When MgSc2C2 (space group P-6m2) is calculated with PBE, the lowest optical phonon at the zone centre (negative if imaginary) is 101.8 cm⁻¹.